First-principles data

Within r2SCAN molecular dynamics, the recoil ejection of AlCl2 from the surface of initially bare Al(100), then modified (added Cl: 6.3 per nm²) (kick along the outward normal to the group AlCl2 as a whole, which has 2 Al-Cl bonds to the surface and whose Al lies 1.81 Å below the highest atom, 1.27 nm² cell at 0 K) (remark: not checked against measurements) is found to have a residual outward E_trans of escaped AlCl₃ (est., E_recoil = 2.807 eV) of 0.09 eV and a residual outward E_trans of escaped AlCl₃ (est., E_recoil = 4.679 eV) of 1.95 eV.